Computed values

Calculations on MnFe2Pd4Ni5 (space group P4/mmm) with PET-OMat-S (machine-learned potential) yield a formation energy from the elements of -0.08 eV/atom.
Calculations on tetragonal NiAu2In intermetallic (space group I4/mmm, no. 139) with SevenNet-l3i5 (machine-learned potential) yield a volume per atom of 17.3 Å3/atom.
Calculations on orthorhombic strontium aluminum selenide (SrAl2Se4) (space group Cccm, no. 66) with hybrid DFT (HSE06) yield a computed largest gap near E_F of 4.070 eV and a computed energy of the lowest unoccupied state relative to the highest occupied state of 4.070 eV.
Calculations on the (001) face of monoclinic potassium ruthenium bromide (K2RuBr6) (space group C2/m, no. 12) (11.8 Å film) with vdW-DF yield a computed band-gap energy of 0.00 eV.
Calculations on a (001) slab of Fe2Pd6Ag intermetallic (about 8 Å thick (on the ordered crystal's own axes)) with DFT-PBEsol yield a work function Φ of 4.41 eV.
With HISS, we obtain for monoclinic scandium germanide (ScGe2) (space group C2/c, no. 15) a N(E) within ~0.4 eV of E_F of 0.315 states/eV per atom.
Calculations on Ti3Ru2Cu (space group P4/mmm) with PET-OMAD-S (machine-learned potential) yield a formation energy from the elements of -0.49 eV/atom.
Calculations on a sheet of HfTiSnS6 (space group Cm) (3 layers) with DFT (r2SCAN) (remark: doubtful) yield an ionization potential of 6.75 eV.
With r²SCAN+rVV10, we obtain for a sheet of NbMo2Se4Te2 (remark: doubtful: the cell's symmetry or starting geometry may have kept it from a lower structure) a N(E) within ~0.4 eV of E_F of 0.441 states/eV per atom.
With r²SCAN+D3(BJ), we obtain for In(Cu) (site 2 of 2) in tetragonal strontium calcium copper fluoride (SrCaCu2F8) (space group I-4, no. 82) (1 in 8) a M_tot per cell of 6 Bohr magnetons and a largest atomic spin magnetic moment of 0.774 Bohr magnetons.
With TASK, we obtain for CuCdHgAlS4 (space group I-4) a m_e* of 0.24 m_e.
With DFT-PBEsol, we obtain for the (010) surface of RbO2F2 (space group C2/m) (4.4 Å film) a computed band-gap energy of 0.00 eV.
With hybrid DFT (HSE06), we obtain for the (0001) face of rhombohedral V2WMo2 intermetallic (space group R-3m, no. 166) (17.7 Å film) (remark: doubtful: it includes the strain energy of another functional's geometry) a surface energy per unit area of 3.32 J/m^2.
With DFT (r2SCAN), we obtain for TiRh2Al (space group I4/mmm) a formation energy from the elements of -1.08 eV/atom.
With DFT-PBEsol, we obtain for the (001) surface of AgCuSb (space group P4/nmm) (12.6 Å film) (remark: doubtful) a N(E) within ~0.2 eV of E_F of 0.441 states/eV per atom.
With DFT (r2SCAN), we obtain for Hf(Ta) in monoclinic ordered Ta0.4Nb0.6Ru (space group P2/m, no. 10) (1 in 6) a lattice constant a of 6.935 angstrom, a cell length b of 3.090 angstrom, a c lattice constant of 7.430 angstrom, a mean distance between the dopant and its 8 nearest neighbours of 2.697 angstrom and a relative change in mean atomic volume of 0.382 %.